SnRaLiNaTe4 in I-4, no. 82 by PBEsol → enthalpy of formation -0.9 eV atom⁻¹
ZrAlMoN3 in I4mm by SCAN → computed band gap 0.0 eV
PbMn2Cl6 in P-31m by MACE-MPA-0 (machine-learned potential) → enthalpy of formation -1.3 eV atom⁻¹
Li2BaGeSSe3 in P1, no. 1 by GW (G₀W₀@r²SCAN) → computed smallest direct gap 3.151 eV